DFT results

crystal; space group; functional; result
La6BiAs2P3; C2/m; r²SCAN+rVV10; cell volume per atom 29.6 Å3/atom
NaLiFe2Cl8; I-4m2; r²SCAN+U+rVV10; "nearest-neighbour Fe–Cl distance 2.20 Å; nearest-neighbour Li–Cl distance 2.68 Å; nearest-neighbour Na–Cl distance 2.72 Å"
Sc(NH3)Cl3; P-1; r²SCAN with spin–orbit coupling; "valence-band spin-splitting energy 0.00 meV; k-linear spin-splitting coefficient of the valence band 0.00 eV Å; spin splitting Δ_CB 0.00 meV; CB spin-splitting coefficient α 0.00 eV Å"
SrSc2Ir9; R-3m; r2SCAN; "unscreened free-electron (Drude) plasma energy 3.17 eV; −ε′/ε″ (633 nm) 0.27; total solar absorptance of an opaque surface 33 %; fraction of daylight transmitted by a 10-nm-thick film 14 %; spectral extent of optical hyperbolicity 0.00 eV; average interband ε₂ between 800 and 2500 nm 62"
Sn4AsTe3; P4/mmm; r²SCAN+rVV10; "unscreened free-electron (Drude) plasma energy 3.92 eV; minimum unscreened ħω_p over polarizations 2.59 eV; lowest-energy plasmon 15.06 eV; −ε′/ε″ (633 nm) 0.58; total solar absorptance of an opaque surface 31 %; fraction of daylight transmitted by a 10-nm-thick film 12 %"
LiZrIrPb; F-43m; HSE06; "calculated minimum vertical gap between the valence and conduction bands 2.37 eV; bandgap calculated with spin–orbit coupling (SOC) 1.82 eV; calculated direct gap E_g,dir with spin-orbit coupling included 2.28 eV"
La2MnRh3Sn4; P-4m2; r2SCAN; "bare plasma frequency ω_pl 2.78 eV; square root of the mean-square Fermi velocity 3.29 ×10⁵ m/s; figure of merit ρ_0λ 23.2 ×10⁻¹⁶ Ω m²; minimum plasma frequency 1.61 eV; ħω_p (max) 3.21 eV; resistivity scaling figure of merit ρλ for the best axis 18.0 ×10⁻¹⁶ Ω m²"
Hf4AlC2S; P-6m2; r2SCAN; "spectral reflectance R(λ) at 450 nm 41 %; spectral reflectance R(λ) at 550 nm 44 %; spectral reflectance R(λ) at 633 nm 51 %; spectral reflectance R(λ) at 650 nm 52 %"
CaBiO2(NO3); Imm2; r²SCAN+rVV10; "magnitude of the Bi quadrupole coupling constant 200 MHz; highest nuclear quadrupole resonance frequency of bismuth 32.4 MHz; nitrogen electric field gradient (V_zz) -0.28 ×10²¹ V/m²; quadrupole asymmetry parameter for nitrogen 0.13; magnitude of the N quadrupole coupling constant 0.136 MHz; highest nuclear quadrupole resonance frequency of nitrogen 0.107 MHz"
Ca2NiPt3Ge4; P-4m2; r2SCAN; "3d-projected local density of states at the Fermi level per eV per calcium atom 0.34; 3d-projected local density of states at the Fermi level per eV per nickel atom 0.77; 5d-projected local density of states at the Fermi level per eV per platinum atom 0.31; 4s-projected local density of states at the Fermi level per eV per germanium atom 0.050; 4p-projected local density of states at the Fermi level per eV per germanium atom 0.41"
Y6NiAl2; P-62m; r2SCAN; bulk elastic modulus 57 GPa
Pt4Cd3Al; P4/mmm; r2SCAN; average interband ε₂ between 800 and 2500 nm 32
FePd2Au; P4/mmm; r2SCAN; "spectral reflectance R(λ) at 450 nm 64 %; spectral reflectance R(λ) at 550 nm 69 %; spectral reflectance R(λ) at 633 nm 68 %; spectral reflectance R(λ) at 650 nm 69 %"
VCr5Mn6; Cmmm; r2SCAN; cell volume per atom 14.0 Å3/atom
MgIn5; C2/m; r2SCAN; calculated band gap E_g 0.00 eV
Sc5HfP6; C2/m; r2SCAN; "spectral reflectance R(λ) at 450 nm 40 %; spectral reflectance R(λ) at 550 nm 42 %; spectral reflectance R(λ) at 633 nm 40 %; spectral reflectance R(λ) at 650 nm 39 %"
Sr6PdAu2; Pnnm; r2SCAN; "4d-projected electron count per Pd site in the occupied bands 9.8; centre of gravity of the occupied Pd 4d states with respect to the Fermi energy -2.87 eV; 5d-projected electron count per Au site in the occupied bands 9.9; centre of gravity of the occupied Au 5d states with respect to the Fermi energy -4.85 eV"
Gd2USe5; Pnma; r2SCAN; "effective electron mass in the b direction 1.3 m_e; effective mass of electrons along the crystallographic a axis 4.2 m_e; m_e* along c 5.3 m_e"
SrPt2In3; Cmcm; r2SCAN; maximum ρλ over the transport axes 33.1 ×10⁻¹⁶ Ω m²
SrLaNi2; Amm2; r2SCAN; "unscreened free-electron (Drude) plasma energy 2.92 eV; minimum unscreened ħω_p over polarizations 2.21 eV; lowest-energy plasmon 8.33 eV; total solar absorptance of an opaque surface 45 %; fraction of daylight transmitted by a 10-nm-thick film 26 %; spectral extent of optical hyperbolicity 0.00 eV"
Sc2MgPd4In; P4/mmm; r2SCAN; "wavelength at the reflectance minimum 400 nm; reflectivity at the dip 34 %"
Ba2AgZn3Al4; P-4m2; r2SCAN; "bare plasma frequency ω_pl 4.59 eV; square root of the mean-square Fermi velocity 6.14 ×10⁵ m/s; figure of merit ρ_0λ 15.0 ×10⁻¹⁶ Ω m²; minimum plasma frequency 3.82 eV; ħω_p (max) 4.92 eV; resistivity scaling figure of merit ρλ for the best axis 12.8 ×10⁻¹⁶ Ω m²"
Ti3Ta; Pmm2; r2SCAN; average interband ε₂ between 800 and 2500 nm 38
Tutton salt K2Mg(SeO4)2·6H2O; -; r2SCAN; cell volume per atom 11.1 Å3/atom